Crystal	Space group	Method	Remark	Calculated band gap E_g [eV]
CrPd2Se4	P4_122, tetragonal	DFT-HSE06	-	0.0
C7H12ClNO6	P-1	DFT-HSE06	-	4.0
C3H5LiO2	P21/c	DFT-HSE06	-	7.1
Y2NdTl3Se6	C2/m, monoclinic	DFT-HSE06	4f levels left out	1.7